{"formula": "bixbyite indium oxide", "sg": "Ia-3", "case": "ruthenium replacing indium (Ru_In), charge +2, spin 3/2, on the In site with 6 O at a mean 2.18 Å, about S6 symmetry, nucleus: In with 6 O at 2.17 to 2.23 Å, 5.08 Å from the atom with the most spin, mean of 6 alike", "xc": "r²SCAN on HSE06 geometries", "NQCC of ¹¹⁵In [MHz]": 148, "spin density integrated over the atom's Voronoi cell [electrons]": 0.000}
{"formula": "monoclinic InGaZnO4 (IGZO)", "sg": "P2/m", "case": "nitrogen–zinc defect pair (N_O–Zn_Ga), Ga and Zn ordered in rows, charge +1, spin 1/2, on the O site with 2 Ga and 2 Zn at a mean 1.99 Å, about Cs symmetry, nucleus: In with 6 O at 2.11 to 2.21 Å, 2.97 Å from the atom with the most spin", "xc": "DD-PBE0 on HSE06 geometries", "remark": "this charge is never the stable one", "NQCC of ¹¹⁵In [MHz]": 137, "spin density integrated over the atom's Voronoi cell [electrons]": -0.001}